First-principles data

When H interstitial in low-density amorphous InGaZnO4 (5.53 g/cm³) (q = +1, hydroxyl site: O coordinated by In (2.15 Å), In (2.19 Å), In (2.48 Å), next O 2.5 Å away from H) is calculated with r2SCAN (remark: a learned potential made the glass; this method's wavenumbers just missed their lab check), the harmonic O–H stretch wavenumber is 3772 1/cm, the bond length d(O-H) is 0.964 Å and the Bader charge of H is 0.57 e.